Task: estimate the GGA-PBEsol result for CsKMnF6 (space group #216).
Answer: net magnetic moment μ 0.33 μB per atom

Q: What does PET-OMAD-S+D3(BJ) (machine-learned potential) give for indium monosulfide (InS) (space group #194)?
A: The bulk modulus K is 37 GPa.

Task: estimate the MACE-MPA-0 (machine-learned potential) result for FeBi (space group Cmcm) (remark: not the ground state; doubtful: it relaxed to a cell whose proportions differ from the given one's by over 8%).
Answer: formation energy per atom 0.31 eV atom⁻¹

Q: What does GFN1-xTB (tight binding) give for C3Si2 (space group #160) (-3% biaxial strain in the (11-20) plane, other dimensions held)?
A: The theoretical energy band gap is 0.72 eV.

Task: estimate the GGA-PBE result for TiNb2CN2 (space group I4mm) (+1.6% uniaxial strain along [001]).
Answer: average transverse strain -0.252 %

Task: estimate the rev-vdW-DF2 result for Sn2SSe (space group Amm2) (-1% biaxial strain in the (001) plane).
Answer: cell volume per atom 25.1 Å3/atom

Task: estimate the PBE0 result for PZT 50/50 (Pb2ZrTiO6) (space group #99).
Answer: theoretical direct gap E_g,dir 4.737 eV

Task: estimate the SevenNet-l3i5 (machine-learned potential) result for Ni3Co3Al2 (space group #187).
Answer: lowest zone-centre optic mode frequency (negative when imaginary) 81.53 cm^-1

Task: estimate the GGA-PBE result for Cu2BiSb (space group #187).
Answer: formation energy per atom 0.06 eV atom⁻¹

Task: estimate the PET-OMat-S (machine-learned potential) result for Nb3V2N5 (space group #166).
Answer: bulk modulus K 276 GPa

Task: estimate the GGA-PBEsol result for LiSbHf2O6 (space group I-42m) (at 8 GPa).
Answer: cell volume per atom 12.1 Å3/atom

Task: estimate the vdW-DF-cx result for Mg2HgZnSe4 (space group #99) (remark: doubtful: it relaxed to a cell whose proportions differ from the given one's by over 8%).
Answer: formation energy per atom -0.85 eV atom⁻¹

Task: estimate the PBE+D4 result for AgZn3 (space group #187) (remark: doubtful).
Answer: density of electronic states g(E) within roughly 0.2 eV on either side of the Fermi level 0.202 states/eV per atom and average Fermi velocity 12.35 10⁵ m/s

Q: What does PET-OMat-S (machine-learned potential) give for ZrNbSi2 (space group #47)?
A: The bulk modulus K is 137 GPa.

Task: estimate the GFN1-xTB (tight binding) result for GeSi7 (space group #215).
Answer: cell volume per atom 22.3 Å3/atom

Task: estimate the PBE+D3(BJ) result for WMoS3Te (space group #156) (-1.5% biaxial strain in the (0001) plane).
Answer: cell volume per atom 18.3 Å3/atom